First-principles data

Sn(100) coating on SnO2-terminated BaSnO$_{3}$(001) by r2SCAN+rVV10 (remark: this method failed a lab check: a work of adhesion's change between two substrates) -> work of interfacial separation per unit area 1.03 J/m², work of adhesion W$_{ad}$ (at most 2γ_metal) 1.03 J/m², contact angle (CA) 43 degrees